Calculated properties

Q: What does HISS give for a (100) slab of ordered Cd₀.₆Zn₀.₄Te (I4̄m2, tetragonal) (6.7 Å film) (remark: doubtful: it includes the strain energy of another functional's geometry)?
A: The surface energy is 0.31 J m⁻².

Task: estimate the DFT-r2SCAN result for a neutral Cd vacancy in MgCd3Zn2O6 (R3) (24-atom cell, from the pure elements).
Answer: formation energy 5.46 eV

When HfS3 (P21/m) is measured, the optical gap is 2.8 eV (ZrSe3 type, optical absorption).
Q: What does HSE06+D3(BJ) give for hafnium trisulfide (P2₁/m, monoclinic)?
A: The calculated largest eigenvalue gap in the neighborhood of the Fermi level is 1.966 eV and the calculated energy gap between occupied and unoccupied states is 1.966 eV.

Q: What does mBEEF give for a neutral Sr antisite on the Ca site in Ca1 Pt1 Sr1 (F4̄3m, cubic) (48-atom cell, from the pure elements) (remark: doubtful: it includes the strain energy of another functional's geometry)?
A: The formation energy is 0.11 eV.

Q: What does DFT-PBEsol give for La2 N8 Na4 Re1 Tc1 (C2, monoclinic)?
A: The median optical transition energy is 4.462 eV.

Q: What does DFT-PBEsol give for Cl5 Cs4 Tl1 (I4, tetragonal) (remark: without LO-TO splitting)?
A: The ω_max(Γ) is 124 cm⁻¹.

Q: What does SCAN+rVV10 give for Ru7Ir3 (P-6m2)?
A: The density of states within about 0.4 eV of the Fermi energy is 0.817 states/eV per atom.

Task: estimate the HISS result for In substituting for Tl in RbTlI2 (R-3m) (1 in 7).
Answer: calculated largest eigenvalue gap in the neighborhood of the Fermi level 3.614 eV and calculated energy gap between occupied and unoccupied states 3.614 eV

Task: estimate the DFT (LDA) result for I substituting for Se in Sc4BiTe2Se (P2/m) (1 in 4).
Answer: density of states within about 0.4 eV of the Fermi energy 0.602 states/eV per atom

Q: What does DFT-HSE06 give for a neutral Ag vacancy in SrAgVO4 (P21/m) (28-atom cell)?
A: The calculated largest eigenvalue gap in the neighborhood of the Fermi level is 3.519 eV, the calculated energy gap between occupied and unoccupied states is 0.064 eV, the net μ_spin per cell is 1 Bohr magnetons and the maximum local spin moment is 0.224 Bohr magnetons.

Q: What does rVV10 give for Fe5 Hf1 (F4̄3m, cubic)?
A: The density of states within about 0.4 eV of the Fermi energy is 0.921 states/eV per atom, the spin polarization near the Fermi level is -25.18 % and the maximum local spin moment is 2.821 Bohr magnetons.

Q: What does DFT-PBEsol give for the (11-20) surface of Ta2NbWC2 (P3m1) (6.2 Å film)?
A: The surface energy is 3.76 J m⁻².

Task: estimate the DFT-HSE06 result for a (110) slab of Ir4 Ni1 Y5 (P4/mmm, tetragonal) (4.7 Å film) (remark: doubtful).
Answer: density of states within about 0.2 eV of the Fermi energy 0.389 states/eV per atom

Task: estimate the PBEsol+DMFT result for Co5 Ir2 Rh3 (P3m1, trigonal).
Answer: largest persistent d-electron local moment in the paramagnet 1.022 Bohr magnetons and highest instantaneous on-site magnetic moment of the d electrons 1.738 Bohr magnetons

Task: estimate the optB86b-vdW result for a (100) slab of Ru1 Sn3 Sr1 (I4mm, tetragonal) (9.6 Å film).
Answer: calculated energy gap 0.00 eV

Q: What does r²SCAN+D3(BJ) give for a (101) slab of ordered Rb₂S₀.₅Se₀.₅ (P4/mmm, tetragonal) (13.5 Å film)?
A: The electron affinity is 0.83 eV.